Ti12Al3InN4 (Im-3m) by optB88-vdW (remark: doubtful: it includes the strain energy of another functional's geometry) → ΔH$_{mix}$ relative to Ti$_{3}$AlN (Pm$\bar{3}$m) and Ti$_{3}$InN (Pm$\bar{3}$m) 1.317 meV/atom